Calculated properties

PBEsol predicts that Bi3ScO4Se2 (Amm2) (remark: doubtful: the cell and its end members may not have kept one structure) has a mixing energy relative to Bi2O2Se and Sc2O2Se in the I4/mmm structure of 28.25 meV atom⁻¹.